First-principles data

4H-SiC in P63mc, Si on C's site next to interstitial O, on the hexagonal site of C, net spin 0 μB at charge +2 and 1 μB at charge +1, in a metastable form at charge +1 / r²SCAN (remark: one charge is never the lowest (negative U)) / mass-weighted lattice relaxation ΔQ between the +2 and +1 charge states 4.22 amu^½ Å / largest atomic displacement between the +2 and +1 charge states 0.56 Å
cubic diamond (carbon), substitutional Cd, net spin 3 μB at charge +1 and 2 μB at charge 0 / DD-r2SCAN / mass-weighted lattice relaxation ΔQ between the +1 and 0 charge states 0.56 amu^½ Å / largest atomic displacement between the +1 and 0 charge states 0.04 Å
ordered Hf0.5Zr0.5O2 in Pc, no. 7, Fe-on-Hf substitution, net spin 5 μB at charge -1 and 4 μB at charge -2 / r²SCAN / mass-weighted lattice relaxation ΔQ between the -1 and -2 charge states 1.49 amu^½ Å / largest atomic displacement between the -1 and -2 charge states 0.16 Å
B4 zinc(II) oxide, vacancy–Ag complex (Vac_Zn–Ag_Zn), net spin 0 μB at charge -1 and 1 μB at charge -2 / r²SCAN / mass-weighted lattice relaxation ΔQ between the -1 and -2 charge states 2.21 amu^½ Å / largest atomic displacement between the -1 and -2 charge states 0.18 Å